Calculated properties

formula & space group & system & theory & remark & result \\
\hline
AlN & - & Al-site Sc complexed with Al-site Ge, charge +1, atom: Sc with 4 N at 2.03 to 2.08 Å, part of the defect & HSE06 ΔSCF on r2SCAN geometries & such values missed their lab check, which had only other elements & core-level Sc 2p binding-energy shift (relative to Sc on Al's site at charge 0) 0.59 eV \\
HfZrO$_{4}$ & Pc & Hf-site Sc complexed with Zr-site La, polar orthorhombic phase, Hf and Zr in alternate (001) planes, charge 0, atom: Sc with 7 O at 2.01 to 2.31 Å, part of the defect & r2SCAN ΔSCF & such values missed their lab check, which had only other elements & core-level Sc 2p binding-energy shift (relative to Sc on Hf's site at charge -1) 0.08 eV; initial-state part of the Sc 2p shift (relative to Sc on Hf's site at charge -1) 0.08 eV; final-state (screening) part of the Sc 2p shift (relative to Sc on Hf's site at charge -1) 0.00 eV \\